Calculated properties

We ran DFT-LDA on the (110) surface of Ta5Ru [C2/m] (9.2 Å film) and found that its work function φ is 4.03 eV. We ran BEEF-vdW on a (001) slab of Co1 Mn1 Ni2 Pt2 [P2/m, no. 10] (thickness t = 6.3 Å) (remark: doubtful: it includes the strain energy of another functional's geometry) and found that its γ_surf is 1.28 J/m2. We ran HSE06 hybrid DFT on the (110) surface of ScHfIrCu [F-43m] (4.5 Å film) and found that its mean density of states in a window of roughly ±0.2 eV centred on E_F is 0.802 states/eV per atom. We ran r2SCAN meta-GGA on a (110) slab of Cs2NaFeCl6 double perovskite [Fm-3m, no. 225] (thickness t = 14.5 Å) and found that its CBM depth below vacuum is 5.48 eV. We ran r2SCAN meta-GGA on Be incorporated on the Sn sublattice in ilmenite-type ZnSnO3 [R-3, no. 148] (1/8 substitution) and found that its lattice parameter a is 5.197 angstrom, its lattice parameter c is 14.30 angstrom, its average distance from the dopant site to its 6 nearest neighbors is 2.297 angstrom and its ΔV/V (per-atom volumes) is -2.159 %. When a (100) slab of Cu3 Ni4 [I4/mmm, no. 139] (thickness t = 6.2 Å) is calculated with EAM (force field), the γ_surf is 2.86 J/m2. When a neutral Ge vacancy (site 1 of 2) in SnGe3O8 [P2/m] (48-atom cell) is calculated with DFT-LDA (remark: doubtful: the moment doesn't fit the electron count, so bands are partly filled on this k-mesh), the total spin moment m_s of the cell is 3.765 μB and the largest local spin magnetic moment μ_spin is 0.549 μB. We ran HSE03 on a (001) slab of Ce1 O1 [Fm-3m, no. 225] (thickness t = 14.8 Å) (remark: doubtful: it includes the strain energy of another functional's geometry) and found that its γ_surf is 1.12 J/m2. We ran HSE06 hybrid DFT on the (100) surface of LaCuCoP2 [I-4m2] (3.9 Å film) and found that its work function φ is 4.04 eV. When a (001) slab of Cu1 Ir1 Mg3 [Cmcm, no. 63] (thickness t = 8.9 Å) is calculated with HSE06 hybrid DFT, the mean density of states in a window of roughly ±0.2 eV centred on E_F is 0.341 states/eV per atom. When a neutral Zn vacancy (5-fold site) in Al4 Ba2 Mg1 Zn3 [P-4m2, no. 115] (30-atom supercell) is calculated with r2SCAN meta-GGA, the mean density of states in a window of roughly ±0.4 eV centred on E_F is 0.481 states/eV per atom. We ran LDA+U on a (11-20) slab of LiNbO3-type LiUO3 (thickness t = 10.8 Å) and found that its magnetic moment is 0.20 Bohr magnetons per atom.